| formula | symmetry | system | method | remark | A(¹³C) principal value (smallest in magnitude) [MHz] | ¹³C hyperfine tensor eigenvalue with the second-largest absolute value [MHz] | largest-magnitude principal value of the ¹³C hyperfine tensor [MHz] | core-polarization contribution to the ¹³C isotropic hyperfine coupling constant [MHz] |
|---|---|---|---|---|---|---|---|---|
| 4H-SiC | P6$_{3}$mc | defect pair of a native C interstitial and vanadium replacing Si, 4H polytype, charge +2, spin 1/2, on the quasi-cubic site of Si, about Cs symmetry, nucleus: C with 1 C at 1.46 Å, 3 Si at 1.91 to 2.17 Å and 1 V at 2.13 Å, 2.13 Å from the atom with the most spin | DFT-HSE06 | - | 4.30 | -15.5 | -17.2 | -5.89 |
| diamond (C) | - | substitutional In impurity, charge 0, spin 1/2, about C3v symmetry, nucleus: C with 4 C at 1.52 to 1.55 Å, 5.41 Å from the atom with the most spin, mean of 3 alike | DFT-HSE06 | - | 3.98 | 4.09 | 7.68 | -1.07 |
| w-AlN | - | Ti–C complex (Ti$_\text{Al}$–C$_\text{N}$), charge +1, spin 1/2, about C3v symmetry, nucleus: C with 1 Ti at 1.97 Å and 3 Al at 1.98 Å, part of the defect and with the most spin | DFT-HSE06 | - | -21.7 | -21.7 | 149 | -63.7 |
| diamond-cubic Ge | Fd-3m | C on Ge's site next to N on Ge's site, at the measured lattice, charge -2, spin 1/2, about C1 symmetry, nucleus: C with 1 N at 1.24 Å and 2 Ge at 2.05 to 2.10 Å, part of the defect, 4.3 Å from the atom with the most spin | DFT-HSE06 | probably depends on the cell's size | 1.72 | 2.06 | 2.35 | -0.14 |